VPt2Se4Te2 [C2/m]
functional: rVV10
bulk elastic modulus: 48 GPa

Zr3NbAl2C2 [P3m1]
functional: PET-OMat-S (machine-learned potential)
bulk elastic modulus: 129 GPa

GaB2Sb3 [P3m1]
functional: PBEsol
bulk elastic modulus: 78 GPa

Ti$_{3}$MoCu$_{2}$ [P4/mmm, #123]
functional: PET-OMat-S (machine-learned potential)
bulk elastic modulus: 132 GPa

YAuCu [I4mm, #107]
functional: PET-OMAD-S (machine-learned potential)
bulk elastic modulus: 99 GPa

Al$_{2}$NP [P$\bar{4}$m2, #115]
functional: PET-OMat-S (machine-learned potential)
bulk elastic modulus: 120 GPa

Ti3Ta2NbMo3Al3 [Cmm2]
functional: PBEsol
bulk elastic modulus: 168 GPa

MnCu2Ga [Fm-3m]
functional: HSE06
bulk elastic modulus: 105 GPa

Ba$_{2}$CaF$_{6}$ [Immm, #71]
functional: SevenNet-0 (machine-learned potential)
bulk elastic modulus: 55 GPa

CaLaPd [I4mm, #107]
functional: PBEsol
bulk elastic modulus: 35 GPa

ordered Sc$_{0.5}$In$_{0.5}$N [C2/m, #12]
functional: PBEsol
bulk elastic modulus: 194 GPa

Sr$_{2}$CaCo$_{3}$Si$_{6}$ [C2/m, #12]
functional: r2SCAN
bulk elastic modulus: 95 GPa

Hf$_{2}$Al [P6$_{3}$/mmc, #194]
functional: PET-MAD-S 1.6 (machine-learned potential)
bulk elastic modulus: 110 GPa

CsRbHOBr [Cm, #8]
functional: PBEsol
bulk elastic modulus: 14 GPa

CaAgCuSi$_{2}$ [I$\bar{4}$m2, #119]
functional: LDA
bulk elastic modulus: 102 GPa

Co$_{2}$Pt$_{2}$CuAl [P4mm, #99]
functional: EAM (force field)
remark: doubtful: it relaxed to a cell whose proportions differ from the given one's by over 8%
bulk elastic modulus: 150 GPa

Al6AsP2Sb3 [C2/m]
functional: PBEsol
bulk elastic modulus: 81 GPa

ordered In$_{0.8}$Al$_{0.2}$N [R3m, #160]
functional: PET-OMAD-S (machine-learned potential)
bulk elastic modulus: 140 GPa

K2ThAu2Te4 [C2/m]
functional: r2SCAN
remark: doubtful: the cell is unstable against strain in DFT
bulk elastic modulus: 16 GPa

Cs2AgPBr6 [Fm-3m]
functional: PBEsol
bulk elastic modulus: 30 GPa

RbKH2I4 [I222]
functional: PBEsol
bulk elastic modulus: 10 GPa

Mg$_{4}$AuSn [I422, #97]
functional: PET-OMat-S (machine-learned potential)
bulk elastic modulus: 49 GPa

Lu$_{4}$O$_{4}$H$_{3}$F [Pm, #6]
functional: PBEsol
bulk elastic modulus: 133 GPa

Ba$_{2}$PbSnO$_{6}$ [C2/m, #12]
functional: PBEsol
bulk elastic modulus: 128 GPa